| Formula | System | Method | Remark | Cu 2p core-level shift relative to the perfect crystal [eV] |
|---|---|---|---|---|
| cuprite Cu2O | copper-site magnesium, charge +1, atom: Cu with 2 O at 2.03 to 2.04 Å and 4 Cu at 2.32 to 2.62 Å, 2.8 Å from the defect | HSE06 ΔSCF on r2SCAN geometries | such values missed their lab check, which had only other elements | 0.58 |